When HfCoGe (P4/nmm, no. 129) is calculated with DFT-PBEsol, the density of states N(E) averaged over approximately E$_{F}$ ± 0.2 eV is 0.792 states/eV per atom, the Hill-averaged shear modulus G$_{H}$ is 93.23 GPa, the E$_{VRH}$ is 237.3 GPa, the C$_{11}$ is 255.8 GPa, the C$_{12}$ is 139.1 GPa and the C$_{13}$ is 111.1 GPa.